Calculated properties

Calculations on Ta8Ni3Al13 (space group R-3m) with r2SCAN yield a bulk modulus of 179 GPa.
Calculations on Mg2ZnO3 (space group I4/mmm) with HSE06 yield a theoretical VBM–CBM gap of 4.3 eV.
Calculations on a neutral vacant Nd site in NdOsSi3 (space group I4mm) (Nd-rich) with r2SCAN yield a ΔEf of 5.1 eV.
Calculations on MoGaAl (space group Cmcm) with r2SCAN+rVV10 yield a mean atomic volume of 15 Å^3/atom.
Calculations on HgZn4BeTe6 (space group P-421m) with r2SCAN+rVV10 yield a density of 6.12 g/cm3, an E_compound − E_competing phases of 7 meV per atom and an E_coh per atom of 2.65 eV/atom.
Calculations on TiGe2O6 (space group C2) with r2SCAN yield a density of 3.55 g/cm3, an E_compound − E_competing phases of 82 meV per atom and an E_coh per atom of 5.52 eV/atom.
Calculations on NiPt4 (space group C2/m) with r2SCAN yield an elastic shear modulus of 82 GPa and a modulus of elasticity of 222 GPa.
With r2SCANh, we obtain for ScVO3 (space group Pnma) a r2SCANh band gap of 1.90 eV and an offset of the lowest direct bandgap above the fundamental bandgap with the r2SCANh hybrid functional of 0.03 eV.
Calculations on In6W2TeO18 (space group P321) with r2SCAN yield a mean atomic volume of 12 Å^3/atom.
Calculations on the (11-3) surface plane of Zn3Ga10GeAs14 (space group C2) (slab: large) with r2SCAN yield a ΔE_H* (r2SCAN) of -0.81 eV, a ΔE_O* (r2SCAN) of 0.27 eV and a difference in adsorption energies (H minus O) at the r²SCAN level of -1.07 eV.
Calculations on MgHf2O5 (space group Cmcm) with HSE06 yield a magnetic moment per atom of 0.0 Bohr magnetons per atom.
Calculations on Hg13Te2 (space group P-3m1) with r2SCAN+rVV10 yield a bulk modulus of 23 GPa.
Calculations on Rb2Zr9Ru12Al5Sb2 (space group P-4m2) with r2SCAN yield a density of 7.38 g/cm3, an E_compound − E_competing phases of 42 meV per atom, an E_coh per atom of 5.74 eV/atom and a N(EF) of 0.67 per eV per atom.
With the study of adsorption in HSE06 (starting from r2SCAN's structures), we obtain for the (100) surface of KTa2Mo2Si8N16 (space group Amm2) an Ead of O using HSE06 of 3.07 eV.
With r2SCAN+rVV10, we obtain for ordered MgTe0.25Se0.75 (space group Pmn21) a magnetic moment per atom of 0.0 Bohr magnetons per atom.
With r2SCAN+U, we obtain for Cr3Sb5O16 (space group C2/c) a mean atomic volume of 11 Å^3/atom.